{"compound": "PtIn5", "space_group": "P21/m", "method": "r2SCAN+SOC", "remark": "doubtful: it includes the strain energy of another functional's geometry", "formation energy [eV per atom]": -0.24}
{"compound": "CoNi", "space_group": "R-3m", "method": "vdW-DF-C09", "remark": "doubtful: it includes the strain energy of another functional's geometry", "formation energy [eV per atom]": 0.00}
{"compound": "Mg5S3Se2", "space_group": "Immm", "method": "r²SCAN", "formation energy [eV per atom]": -1.59}
{"compound": "NbNiAs", "space_group": "Pnma", "method": "r²SCAN", "formation energy [eV per atom]": -0.59}
{"compound": "Hf2TiS4Se2", "space_group": "P-3m1", "method": "r2SCAN+D3(BJ)", "formation energy [eV per atom]": -1.65}
{"compound": "Fe2NiAs", "space_group": "I4/mmm", "method": "PET-OMat-S (machine-learned potential)", "formation energy [eV per atom]": -0.05}
{"compound": "NiIrCu12", "space_group": "P-1", "method": "GGA-PBEsol", "formation energy [eV per atom]": 0.03}
{"compound": "Ca3PBr3", "space_group": "Pm-3m", "method": "PBEsol+D3(BJ)", "remark": "doubtful: it includes the strain energy of another functional's geometry", "formation energy [eV per atom]": -2.15}
{"compound": "SrLaCa2Au4Ga4", "space_group": "C2/m", "method": "BLYP", "remark": "doubtful: it includes the strain energy of another functional's geometry", "formation energy [eV per atom]": -0.72}
{"compound": "PbBi2O6", "space_group": "P-31m", "method": "GGA-PBEsol", "formation energy [eV per atom]": -0.98}
{"compound": "Ta4Rh5", "space_group": "I4/mmm", "method": "GGA-PBEsol", "formation energy [eV per atom]": -0.50}
{"compound": "HfIrIn", "space_group": "P-62m", "method": "GGA-PBEsol", "formation energy [eV per atom]": -0.59}
{"compound": "Ag3Zn3In", "space_group": "P63/m", "method": "r²SCAN", "formation energy [eV per atom]": -0.02}
{"compound": "Ru4Rh3Co5", "space_group": "P3m1", "method": "revTPSS", "remark": "doubtful: it includes the strain energy of another functional's geometry", "formation energy [eV per atom]": 0.12}
{"compound": "Ca3Pd2Ag", "space_group": "P4/mmm", "method": "optB86b-vdW", "remark": "doubtful: it includes the strain energy of another functional's geometry", "formation energy [eV per atom]": -0.59}
{"compound": "La4PdPSeS", "space_group": "P2/m", "method": "PET-OMAD-S (machine-learned potential)", "formation energy [eV per atom]": -1.58}